Crystal; Space group; System; Functional; Calculated Eg [eV]
HfTa2C3; Cmcm; (001) surface, 4.5 Å film; rev-vdW-DF2; 0.0